First-principles data

Sc2Te2Se (Cc), +3% shear strain between [010] and [001] | GW (G0W0 from HSE06) | computed bandgap: 1.5 eV
Lu2NiZn (Amm2) | DFT (r2SCAN) | average volume per atom: 20 A^3/atom